Calculated properties

According to rev-vdW-DF2, the reaction SiHI3* → SiI3* + H* on Si-terminated Mo5Si3(110) (remark: not checked against measurements) has a surface reaction energy ΔE, each adsorbate in its own cell of -1.62 eV.
According to optB88-vdW//rev-vdW-DF2, the reaction SiH4* → SiH3* + H* on Si-terminated MnP-type RhSi(011) (axes b < a < c) precovered with 4.4 PF3 per nm² (supercell area of 1.58 nm²) (remark: not checked against measurements; an adsorbed state may be short-lived; it may split as it lands) has a surface reaction energy ΔE, each adsorbate in its own cell of -0.29 eV.
At the r2SCAN+rVV10//rev-vdW-DF2 level, the reaction AlF* → Al* + F* on Al-terminated Ni2Al3(10-11) (remark: this method puts whole depositions too far uphill) shows a surface reaction energy ΔE, each adsorbate in its own cell of -0.27 eV.
According to r2SCAN+rVV10, the etch step (*N)(*O)2Si(OH) + H2O(g) + H2O(g) → (*O)2Si(OH)2 + *NH + H2O(g) (H2O breaking the Si-N back bond, with a second H2O as the proton's relay) on amorphous Si2N2O surface with 1.7 NH2/nm², 3.4 OH/nm² and 3.4 NH/nm² (Si center with bond distances of 1.62, 1.63 and 1.63 Å to O and 1.71 Å to N before reaction, 1.71 Å bond cleaved, 1.18 nm² simulation cell) (remark: not checked against measurements; its edge-sharing tetrahedra may be unusually reactive; one patch of a glass that a learned potential made; one site of one small amorphous model; the surface is metastable, as it has a lower form) has an E_rxn (non-interacting products minus non-interacting reactants) of -0.37 eV, an E(adsorbed products) − E(separated reactants) of -1.02 eV and an energy required to desorb the volatile reaction product of 0.65 eV.
According to optB88-vdW//rev-vdW-DF2, the reaction NH* → H* + N* on Sc/Si-terminated ScSi(010) (axes c < a < b) (remark: not checked against measurements) has a surface reaction energy ΔE, each adsorbate in its own cell of -0.11 eV.
According to rev-vdW-DF2, the reaction Hf(N(CH3)2)3(Cp)* + H* → Hf(N(CH3)2)2(Cp)* + HN(CH3)2* on Si-terminated HfSi(210) (axes b < c < a) (remark: this method puts whole depositions too far uphill) has a surface reaction energy ΔE, each adsorbate in its own cell of -1.95 eV.
At the rev-vdW-DF2 level, AlH2I(ads) → AlHI(ads) + H(ads) on Al-terminated D023-ZrAl3(110) (remark: this method puts whole depositions too far uphill) shows a surface reaction energy ΔE, each adsorbate in its own cell of 0.20 eV.
According to rev-vdW-DF2 on r2SCAN+rVV10 geometries, the reaction In-O + HBr → In-Br + H-O of one molecule with one In-O bond in InGaZnO4 (amorphous) (for cleavage of one typical In–O bond of length 2.2 Å, In center bound to 5 O, departing O bound to 2 Zn and 2 In, angles at O of 103°, 104° and 105° to the bond) (remark: the same calculation in r2SCAN+rVV10 missed its lab check on reaction energies; a learned potential made the glass; other bonds change too; the search is unsure in glasses with a metal; the molecule falls apart with no barrier) has an energy of reaction from the separated gas molecule and glass, negative when energetically favored of 1.61 eV.